{"formula": "GaInTa4", "sg": "C2/m, no. 12", "case": "(001) in-plane biaxial strain of +2%", "xc": "DFT (LDA)", "density of states within about 0.2 eV of the Fermi level [states/eV per atom]": 0.829}
{"formula": "Zn2HgPb2Se5", "sg": "R3m, no. 160", "xc": "DFT (r2SCAN)", "remark": "doubtful: the gap is so narrow that the bands may be crossed or inverted", "computed smallest direct gap [eV]": 0.606}
{"formula": "Fe2CrCSn", "sg": "P4/mmm, no. 123", "xc": "DFT (r2SCAN)", "remark": "doubtful", "elastic constant C44 [GPa]": 19.25, "orbital moment of the most magnetic element [μB]": 0.005, "Poisson's ratio (Hill average)": 0.323, "longitudinal speed of sound in a polycrystal [km/s]": 5.128, "transverse speed of sound in a polycrystal [km/s]": 2.624, "elastic Debye temperature [K]": 378.4}
{"formula": "MnAgI4", "sg": "C2, no. 5", "xc": "MACE-MPA-0 (machine-learned potential)", "remark": "not the ground state", "formation energy [eV/atom]": -0.5}
{"formula": "Cr2GaNaO8", "sg": "C2/m, no. 12", "case": "(100) in-plane biaxial strain of +2.4%", "xc": "hybrid DFT (HSE06)", "volume [Å³/atom]": 14}
{"formula": "Mo6Al7", "sg": "R-3m", "xc": "AM05", "computed band gap [eV]": 0.0}
{"formula": "Nb3TiSi2Sn2", "sg": "P-6m2, no. 187", "xc": "DFT (r2SCAN)", "formation energy [eV/atom]": -0.3}
{"formula": "WMnAs", "sg": "P4/nmm", "xc": "revTPSS", "remark": "not the ground state", "density of states within about 0.2 eV of the Fermi level [states/eV per atom]": 0.732, "spin polarisation near the Fermi level [%]": -37.69, "largest spin moment on one atom [μB]": 3.318}